First-principles data

We ran r2SCAN on YbIr in Pm-3m and found that its E_form is -0.63 eV per atom.
We ran r2SCAN on Pd5ZnSb in P4/mmm and found that its product of resistivity and electron mean free path along the least favourable axis is 17.6 ×10⁻¹⁶ Ω m².
When InCrCl6 in C2 is calculated with r²SCAN+U+rVV10, the valence-band density-of-states effective mass is 10 m_e, the effective density of states at the valence band edge at 300 K is 8.4e+20 per cm³ and the energy separation to the next valence band of the same spin is 0.03 eV.
We ran r2SCAN on Hf5TaRh4 in P4/mmm and found that its interband ε2 at 0.5 eV is 78, its interband ε2 at 0.75 eV is 57, its interband ε2 at 1 eV is 35, its interband ε2 at 1.25 eV is 30, its interband ε2 at 1.5 eV is 21 and its interband ε2 at 2 eV is 13.